Simulation summary

According to DFT (r2SCAN), orthorhombic MnGa (Cmcm, #63) (+2.4% shear deformation between [100] and [010]) (remark: without LO-TO splitting) has a highest zone-center phonon frequency of 259 cm⁻¹.

According to hybrid DFT (HSE06), monoclinic La3NOSeS (Cm, #8) (remark: doubtful: it includes the strain energy of another functional's geometry) has an energy of mixing from La3NOS2 and La3NOSe2 in the C2/m structure of 5.044 meV/atom.

At the r2SCAN+rVV10 level, BaSrSn4As4 (P2/m) (on the lattice of BaSrGe4As4) shows a lowest optical phonon at the zone centre (negative if imaginary) of 67.50 cm⁻¹.

At the PET-OMAD-S (machine-learned potential) level, rhombohedral HfSi3C4 (R3m, #160) shows a formation energy of -0.10 eV per atom.

At the DFT (r2SCAN) level, CsAsF4 (C2) shows a static dielectric constant of 5.8.

According to DFT (PBEsol), hexagonal In2N (P63mc, #186) has a lowest optical phonon at the zone centre (negative if imaginary) of 34.95 cm⁻¹.

At the DFT (PBEsol) level, trigonal FrK2F3 (P-3m1, #164) shows a mean electron effective mass of 0.40 electron masses.

At the PET-OMat-S (machine-learned potential) level, HfTiMoAg (P4mm) (remark: without LO-TO splitting) shows a highest zone-center phonon frequency of 271 cm⁻¹.

According to hybrid DFT (HSE06), orthorhombic nickel germanide (Pnma, #62) (biaxially strained by +0.8% in the (010) plane) has a density of states within about 0.2 eV of the Fermi level of 0.195 states/eV per atom, an energy relative to the unstrained cell of 0.936 meV/atom and a mean in-plane stress, positive in tension of 1.334 GPa.

At the DFT (r2SCAN) level, cubic PtAu (Pm-3m, #221) shows a density of states within about 0.2 eV of the Fermi level of 0.748 states/eV per atom and a mean Fermi velocity of 4.932 10⁵ m/s.

At the PBEsol+DMFT level, tetragonal Sc3CoPt2 (P4/mmm, #123) shows a largest lasting moment of a d shell in the paramagnet of 0.467 μB, a largest instantaneous moment of a d shell of 1.490 μB and a mass enhancement of the quasiparticles of 1.439.

At the hybrid DFT (HSE06) level, tetragonal NbRh2Al3 (P4/mmm, #123) (biaxially strained by -2% in the (001) plane) (remark: without LO-TO splitting) shows a highest zone-center phonon frequency of 413 cm⁻¹.

At the SevenNet-l3i5 (machine-learned potential) level, hexagonal Ta4C2PS (P-6m2, #187) (remark: without LO-TO splitting) shows a highest zone-center phonon frequency of 516 cm⁻¹.

At the hybrid DFT (HSE06) level, cubic Cu5Ag (F-43m, #216) shows a lowest optical phonon at the zone centre (negative if imaginary) of 41.74 cm⁻¹.

According to hybrid DFT (HSE06), tetragonal Sc3FeRh2 (P4/mmm, #123) (remark: doubtful) has a formation energy of -0.83 eV per atom.

According to DFT (PBEsol), tetragonal KRbBr2F2 (I4mm, #107) has a mean electronic relative permittivity of 2.853, a long-wavelength refractive index (mean over directions) of 1.689 and a birefringence (extraordinary less ordinary index) of 0.432.